Task: estimate the GGA-PBEsol result for ordered Ga0.5Al0.5N in Cm.
Answer: electron effective mass 0.23 mₑ

Task: estimate the GGA-PBEsol result for NaH2AlCO5 in Imma (+2% uniaxial strain along [001], other dimensions held).
Answer: electron effective mass 0.56 mₑ

Q: What does GGA-PBEsol give for YInAlN3 in P3m1 (-2% biaxial strain in the (0001) plane)?
A: The electron effective mass is 0.42 mₑ.

Q: What does LDA give for ordered AlP0.5As0.5 in R3m?
A: The electron effective mass is 0.31 mₑ.

Q: What does r²SCAN give for ordered Sn0.25Ge0.25Si0.5O2 in P3 (under biaxial strain of +1.6% in the (0001) plane)?
A: The electron effective mass is 0.65 mₑ.

Q: What does GGA-PBE give for NaLuTi2O6 in Amm2 (at 2.5 GPa) (remark: doubtful: the k-points may have missed a band edge, or a crossing of bands)?
A: The electron effective mass is 1.74 mₑ.

Q: What does r²SCAN give for ScGaO3 in Cm (biaxially strained by -2.4% in the (010) plane, cell otherwise fixed)?
A: The electron effective mass is 0.47 mₑ.

Task: estimate the r²SCAN result for Ge2ZnO3 in C2/m (remark: doubtful).
Answer: electron effective mass 0.66 mₑ

Q: What does r²SCAN give for ordered Hg0.5Zn0.5S in P63mc (at 3 GPa)?
A: The electron effective mass is 0.11 mₑ.

Task: estimate the GGA-PBEsol result for Sr3V2O8 in R-3m (+1.2% uniaxial strain along [0001]).
Answer: electron effective mass 2.01 mₑ

Q: What does GGA-PBEsol give for an isolated sheet of GeP (germanium phosphide) (strained +1.2% along both in-plane axes) (remark: doubtful)?
A: The electron effective mass is 0.27 mₑ.

Task: estimate the r²SCAN result for ordered KTa0.5Nb0.5O3 in Fm-3m.
Answer: electron effective mass 0.42 mₑ

Task: estimate the GGA-PBEsol result for CsBaI3 in Pnma (-2.25% uniaxial deformation along [001], cell otherwise fixed).
Answer: electron effective mass 0.88 mₑ

Q: What does LDA give for beta-tetrabromosilane (+1.5% uniaxial deformation along [001], cell otherwise fixed)?
A: The electron effective mass is 0.67 mₑ.

Task: estimate the GGA-PBE result for GeSi4C5 in Cm (at 12 GPa) (remark: doubtful).
Answer: electron effective mass 0.30 mₑ

Task: estimate the GGA-PBE result for Y4AsO4Cl in C2/m.
Answer: electron effective mass 0.39 mₑ

Task: estimate the GGA-PBEsol result for alpha-cristobalite silicon dioxide (+2% [110] uniaxial strain).
Answer: electron effective mass 0.55 mₑ
Experiment gives SiO2 (amorphous) an electron mass of 0.5 m_e (film, tunnelling effective mass, thermally grown thin oxide, Fowler-Nordheim tunnelling).

Task: estimate the GGA-PBEsol result for AsCuS2 in P3m1 (remark: doubtful).
Answer: electron effective mass 0.16 mₑ

Q: What does GGA-PBE give for NaAuF4 (sodium tetrafluoroaurate) in I4/mcm (under biaxial strain of -1% in the (110) plane) (remark: doubtful)?
A: The electron effective mass is 2.43 mₑ.

Task: estimate the rVV10 result for GeS2 (germanium(IV) sulfide) in Ibam.
Answer: electron effective mass 0.59 mₑ

Q: What does GGA-PBEsol give for Ba3SnNb2O9 in P-3m1 (+1.5% shear, axes [11-20] and [1-100]) (remark: doubtful)?
A: The electron effective mass is 1.22 mₑ.

Task: estimate the r²SCAN result for GaAl2N3 in C222 (at 2.5 GPa) (remark: doubtful).
Answer: electron effective mass 0.38 mₑ

Q: What does LDA give for Y3AlN4 in P3m1?
A: The electron effective mass is 0.33 mₑ.

Task: estimate the GGA-PBEsol result for ZrSnO4 in C2 (at the lattice parameters of GeSnO4).
Answer: electron effective mass 0.70 mₑ

Task: estimate the GGA-PBE result for ordered W0.75Mo0.25Te2 in P-6m2 (remark: doubtful).
Answer: electron effective mass 0.50 mₑ

Task: estimate the LDA result for ordered Hf0.5Ti0.5SnO4 in I-42m.
Answer: electron effective mass 0.48 mₑ

Task: estimate the GGA-PBE result for Sc3AlO6 in R3 (remark: doubtful).
Answer: electron effective mass 2.62 mₑ

Q: What does rev-vdW-DF2 give for ScBN2 in P3m1?
A: The electron effective mass is 1.00 mₑ.

Q: What does LDA give for SnCdSeTe in Pmn21 (remark: doubtful: the gap is so narrow that the bands may be inverted)?
A: The electron effective mass is 0.21 mₑ.

Q: What does LDA give for In4SiGe3O14 in R-3m?
A: The electron effective mass is 0.18 mₑ.

Task: estimate the vdW-DF-C09 result for ordered W0.25Mo0.75S2 in Imm2 (under biaxial strain of +1% in the (010) plane) (remark: doubtful).
Answer: electron effective mass 0.62 mₑ

Q: What does GGA-PBE give for ilmenite-type MgGeO3 in R-3?
A: The electron effective mass is 0.34 mₑ.